Ta5Mo4 [I4/mmm] by LDA -> density of states within about 0.2 eV of the Fermi level 0.696 states/eV per atom
Ca$_5$Mg$_4$Y [P4/mmm], (101)-oriented surface, 15.2-Å-thick slab by GGA-PBEsol -> density of states within about 0.2 eV of the Fermi level 1.226 states/eV per atom
MgNiSi [Pnma], (110) surface, 10.1 Å film by HSE -> density of states within about 0.2 eV of the Fermi level 0.345 states/eV per atom
HfPtSi2 [Pmn21], (010) surface, 5.7 Å film by r²SCAN (remark: doubtful) -> density of states within about 0.2 eV of the Fermi level 0.354 states/eV per atom
Mg2RuSn [P63/mmc], (11-20) surface, 9.1 Å film by r²SCAN -> density of states within about 0.2 eV of the Fermi level 0.438 states/eV per atom
WVO$_4$ [I4$_1$md], (110)-oriented surface, 9.4-Å-thick slab by r²SCAN -> density of states within about 0.2 eV of the Fermi level 0.286 states/eV per atom
Rh$_8$Ni [I4/mmm], (110)-oriented surface, 11.3-Å-thick slab by GGA-PBEsol -> density of states within about 0.2 eV of the Fermi level 1.639 states/eV per atom
Co$_4$Al$_5$Si [C2/m], (010)-oriented surface, 5.9-Å-thick slab by HSE -> density of states within about 0.2 eV of the Fermi level 0.478 states/eV per atom
Ti$_2$Nb [I4/mmm], (001)-oriented surface, 8.7-Å-thick slab by r²SCAN -> density of states within about 0.2 eV of the Fermi level 1.685 states/eV per atom
Ag$_2$Cu$_3$Al$_8$ [Cmmm], (110)-oriented surface, 6.8-Å-thick slab by r²SCAN (remark: doubtful) -> density of states within about 0.2 eV of the Fermi level 0.353 states/eV per atom
KErTe$_2$ [R$\bar{3}$m] by BEEF-vdW (remark: doubtful) -> density of states within about 0.2 eV of the Fermi level 1.800 states/eV per atom
CaMg$_5$Sn$_6$, slab model of the (010) surface, thickness ≈ 14 Å, indexed as {110} in the underlying tetragonal cell, Ag substituted for the outermost Mg by HSE03 (remark: doubtful) -> density of states within about 0.2 eV of the Fermi level 0.333 states/eV per atom
ScTi$_4$Ir$_5$ [P4/mmm], (110)-oriented surface, 8.3-Å-thick slab by HSEsol (remark: doubtful) -> density of states within about 0.2 eV of the Fermi level 0.439 states/eV per atom
YZrAs, (100) film, about 8 Å thick (on the ordered crystal's own axes), with Tb for the outermost Y by GGA-PBEsol -> density of states within about 0.2 eV of the Fermi level 2.074 states/eV per atom, spin polarisation near the Fermi level -50.52 %, largest spin moment on one atom 5.840 μB
Ga$_3$Al$_2$PSb$_4$ [R3m] by AM05 -> density of states within about 0.2 eV of the Fermi level 0.037 states/eV per atom
HfAgGe$_2$ [P4/nmm], (100)-oriented surface, 9.6-Å-thick slab by r2SCAN+SOC -> density of states within about 0.2 eV of the Fermi level 0.553 states/eV per atom
Zr3Ti2Ag [P4/mmm], (110) surface, 4.3 Å film by GGA-PBEsol -> density of states within about 0.2 eV of the Fermi level 1.114 states/eV per atom
Fe5Co6Al [Immm], (001) surface, 17.9 Å film by HSEsol -> density of states within about 0.2 eV of the Fermi level 0.127 states/eV per atom, spin polarisation near the Fermi level 97.04 %, largest spin moment on one atom 3.336 μB
NiAg$_2$Cu$_4$ [I4mm] by HSE -> density of states within about 0.2 eV of the Fermi level 0.238 states/eV per atom
La6Co2Pd, (11-20) film, about 14 Å thick ({10-10} on the underlying hexagonal axes) by r²SCAN -> density of states within about 0.2 eV of the Fermi level 1.085 states/eV per atom
Mg$_3$Zn$_2$Sn [P4/mmm], (110)-oriented surface, 11.7-Å-thick slab by BEEF-vdW -> density of states within about 0.2 eV of the Fermi level 0.386 states/eV per atom
ZrPd$_2$In, slab model of the (110) surface, around 9 angstroms thick, outermost indium swapped out for tin by HSE -> density of states within about 0.2 eV of the Fermi level 0.574 states/eV per atom
RuZn3, (100) film, about 7 Å thick by GGA-PBEsol -> density of states within about 0.2 eV of the Fermi level 0.629 states/eV per atom
Ti5WZn2 [I4/mmm], (100) surface, 4.5 Å film by HISS -> density of states within about 0.2 eV of the Fermi level 0.832 states/eV per atom